DFT results

Crystal, Symmetry, Method, Remark, "E_mix (ref. V2MoO8 and Nb2MoO8, both Cm) [meV atom⁻¹]"
NbVMoO8, Cm, r²SCAN, doubtful: the cell and its end members may not have kept one structure, 8.920